Calculations on the etch step (*O)3Si(OSi(CH3)3) + HF(g) + NH3(g) → (*O)2SiF(OSi(CH3)3) + *OH + NH3(g) (HF breaking the Si-O back bond, with NH3 as the proton's relay) on a-SiO2 with 2.1 OSiMe3/nm² and 2.1 OH/nm² (at the Si that starts bonded to O at 1.59, O at 1.61, O at 1.65 and O at 1.65 Å, whose 1.61 Å bond breaks, 1.45 nm² cell) with HSE06-D3(BJ)//r2SCAN+rVV10 with a ωB97M-V cluster correction (remark: not checked against measurements; one patch of a glass that a learned potential made; one site of one small amorphous model) yield a co-adsorption energy of the two reactant molecules (negative if bound) of -1.31 eV, a ΣE(isolated products) − ΣE(isolated reactants) of -0.10 eV and a reaction energy ΔEr (free reactants to adsorbed products, desorption excluded) of -0.70 eV.
Calculations on the etch step (*N)SiF3 + HF(g) + H2O(g) → *NH + H2O(g) + SiF4(g) (HF breaking the last Si-N back bond, with H2O as the proton's relay; once the site has reacted with 2 HF; the site also has a dative bond) on β-Si3N4(0001) surface with 6.0 NH2 and 6.0 NH groups per nm² (1.50 nm² cell) with ωB97M-V//r2SCAN+rVV10 (remark: not checked against measurements; a proton is already shared or passed in the adsorbed state; the reference surface relaxed to a lower form) yield a co-adsorption energy of both molecules before reaction (negative if bound) of -1.33 eV.